wurtzite GaN (P63mc), Cd on Ga's site next to Sn on Ga's site, charge +1, spin 1/2, about Cs symmetry, nucleus: Cd with 4 N at 2.13 to 2.25 Å, part of the defect, 2.25 Å from the atom with the most spin by r2SCAN on HSE06 geometries (remark: the isotropic part lacks core polarization) -> isotropic part of the hyperfine interaction with cadmium-111 274 MHz, axial hyperfine parameter b of ¹¹¹Cd (defined by A∥ = a + 2b) -35.6 MHz